Within GGA-PBEsol, CsSnBiBr6 in P312 is found to have a polycrystalline shear modulus in the Voigt-Reuss-Hill approximation of 2.35 GPa, a Young's modulus (Voigt–Reuss–Hill average) of 6.52 GPa, a C$_{11}$ of 17.12 GPa, a C$_{12}$ of 13.40 GPa and a C$_{13}$ of 7.68 GPa.
Within SevenNet-0 (machine-learned potential), CaCo₃CuB in P6/mmm, #191 is found to have a polycrystalline shear modulus in the Voigt-Reuss-Hill approximation of 48.80 GPa, a Young's modulus (Voigt–Reuss–Hill average) of 130.9 GPa, a C$_{11}$ of 182.8 GPa, a C$_{12}$ of 94.84 GPa, a C$_{13}$ of 113.1 GPa and a C$_{33}$ of 247.9 GPa.
Within PET-OMAD-S (machine-learned potential), orthorhombic BeHg$_{2}$SSe$_{2}$ in No. 44 is found to have a polycrystalline shear modulus in the Voigt-Reuss-Hill approximation of 23.35 GPa, a Young's modulus (Voigt–Reuss–Hill average) of 62.14 GPa, a Poisson's ratio (Voigt–Reuss–Hill average) of 0.331, an aggregate compressional wave velocity V$_{P}$ of 3.581 km s⁻¹, a S-wave velocity of the polycrystalline material of 1.801 km s⁻¹ and an elastic Debye temperature θ$_{D}$ of 211.2 K.
triclinic Pd$_{2}$Ni$_{13}$ in No. 2 was studied in PET-OMat-S (machine-learned potential), where its polycrystalline shear modulus in the Voigt-Reuss-Hill approximation equals 80.39 GPa, its Young's modulus (Voigt–Reuss–Hill average) equals 212.4 GPa, its Poisson's ratio (Voigt–Reuss–Hill average) equals 0.321, its aggregate compressional wave velocity V$_{P}$ equals 5.681 km s⁻¹, its S-wave velocity of the polycrystalline material equals 2.918 km s⁻¹ and its elastic Debye temperature θ$_{D}$ equals 431.8 K.
tetragonal Cs$_{3}$Cu$_{2}$I in No. 123 was studied in GGA-PBEsol, where its polycrystalline shear modulus in the Voigt-Reuss-Hill approximation equals 5.70 GPa, its Young's modulus (Voigt–Reuss–Hill average) equals 14.52 GPa, its C$_{11}$ equals 20.98 GPa, its C$_{12}$ equals 8.66 GPa, its C$_{13}$ equals 2.72 GPa and its C$_{33}$ equals 25.97 GPa.
cubic ordered Ge$_{0.875}$Si$_{0.125}$ in No. 215 was studied in r²SCAN, where its polycrystalline shear modulus in the Voigt-Reuss-Hill approximation equals 57.89 GPa, its Young's modulus (Voigt–Reuss–Hill average) equals 138.3 GPa, its C$_{11}$ equals 133.5 GPa, its C$_{12}$ equals 46.63 GPa and its C$_{44}$ equals 70.18 GPa.
Within GFN1-xTB (tight binding), HfTiV2N4 in Pmm2 is found to have a polycrystalline shear modulus in the Voigt-Reuss-Hill approximation of 99.08 GPa, a Young's modulus (Voigt–Reuss–Hill average) of 257.4 GPa, a Poisson's ratio (Voigt–Reuss–Hill average) of 0.299, an aggregate compressional wave velocity V$_{P}$ of 6.114 km s⁻¹, a S-wave velocity of the polycrystalline material of 3.273 km s⁻¹ and an elastic Debye temperature θ$_{D}$ of 530.7 K.
rhombohedral ordered Zn$_{0.5}$Hg$_{0.5}$S$_{0.25}$Se$_{0.75}$ in No. 160 was studied in Stillinger-Weber (force field), where its polycrystalline shear modulus in the Voigt-Reuss-Hill approximation equals 25.30 GPa, its Young's modulus (Voigt–Reuss–Hill average) equals 67.22 GPa, its C$_{11}$ equals 101.1 GPa, its C$_{12}$ equals 48.71 GPa, its C$_{13}$ equals 45.23 GPa and its C$_{33}$ equals 108.5 GPa.
cubic Nb$_{6}$MnAl in No. 200 was studied in PET-OMat-S (machine-learned potential), where its polycrystalline shear modulus in the Voigt-Reuss-Hill approximation equals 67.70 GPa, its Young's modulus (Voigt–Reuss–Hill average) equals 180.0 GPa, its C$_{11}$ equals 331.9 GPa, its C$_{12}$ equals 97.82 GPa, its C$_{44}$ equals 46.13 GPa and its Poisson's ratio (Voigt–Reuss–Hill average) equals 0.329.
hexagonal Mn$_{3}$ZnGe$_{2}$ in No. 191 was studied in SevenNet-0 (machine-learned potential), where its polycrystalline shear modulus in the Voigt-Reuss-Hill approximation equals 33.25 GPa, its Young's modulus (Voigt–Reuss–Hill average) equals 86.35 GPa, its C$_{11}$ equals 76.07 GPa, its C$_{12}$ equals 43.15 GPa, its C$_{13}$ equals 65.38 GPa and its C$_{33}$ equals 249.8 GPa.
Within PET-OMAD-S (machine-learned potential), hexagonal V$_{2}$GaGe in No. 194 is found to have a polycrystalline shear modulus in the Voigt-Reuss-Hill approximation of 66.17 GPa, a Young's modulus (Voigt–Reuss–Hill average) of 168.8 GPa, a C$_{11}$ of 175.6 GPa, a C$_{12}$ of 70.39 GPa, a C$_{13}$ of 117.8 GPa and a C$_{33}$ of 191.2 GPa.
hexagonal Nb$_{4}$PbGaC$_{2}$ in No. 187 was studied in PET-MAD-S 1.6 (machine-learned potential), where its polycrystalline shear modulus in the Voigt-Reuss-Hill approximation equals 70.37 GPa, its Young's modulus (Voigt–Reuss–Hill average) equals 182.7 GPa, its C$_{11}$ equals 232.8 GPa, its C$_{12}$ equals 94.39 GPa, its C$_{13}$ equals 118.1 GPa and its C$_{33}$ equals 231.2 GPa.
monoclinic ordered Mg$_{0.5}$Hg$_{0.25}$Zn$_{0.25}$Te in No. 6 was studied in SevenNet-l3i5 (machine-learned potential), where its polycrystalline shear modulus in the Voigt-Reuss-Hill approximation equals 13.34 GPa, its Young's modulus (Voigt–Reuss–Hill average) equals 35.46 GPa, its Poisson's ratio (Voigt–Reuss–Hill average) equals 0.329, its aggregate compressional wave velocity V$_{P}$ equals 3.217 km s⁻¹, its S-wave velocity of the polycrystalline material equals 1.625 km s⁻¹ and its elastic Debye temperature θ$_{D}$ equals 167.6 K.
MnGe in P6/mmm was studied in PET-OMat-S (machine-learned potential), where its polycrystalline shear modulus in the Voigt-Reuss-Hill approximation equals 91.02 GPa, its Young's modulus (Voigt–Reuss–Hill average) equals 220.7 GPa, its C$_{11}$ equals 263.9 GPa, its C$_{12}$ equals 82.52 GPa, its C$_{13}$ equals 47.46 GPa and its C$_{33}$ equals 269.4 GPa.
orthorhombic FeTl$_{5}$Cd in No. 40 was studied in SevenNet-l3i5 (machine-learned potential) (remark: doubtful: it relaxed to a cell whose proportions differ from the given one's by over 8%), where its polycrystalline shear modulus in the Voigt-Reuss-Hill approximation equals 3.54 GPa, its Young's modulus (Voigt–Reuss–Hill average) equals 10.11 GPa, its Poisson's ratio (Voigt–Reuss–Hill average) equals 0.428, its aggregate compressional wave velocity V$_{P}$ equals 1.652 km s⁻¹, its S-wave velocity of the polycrystalline material equals 0.587 km s⁻¹ and its elastic Debye temperature θ$_{D}$ equals 65.83 K.
rhombohedral Li$_{5}$Ge in No. 155 was studied in MACE-MPA-0 (machine-learned potential) (remark: doubtful: the cell is unstable against strain in DFT), where its polycrystalline shear modulus in the Voigt-Reuss-Hill approximation equals 8.82 GPa, its Young's modulus (Voigt–Reuss–Hill average) equals 23.70 GPa, its C$_{11}$ equals 35.37 GPa, its C$_{12}$ equals 28.60 GPa, its C$_{13}$ equals 9.15 GPa and its C$_{33}$ equals 63.90 GPa.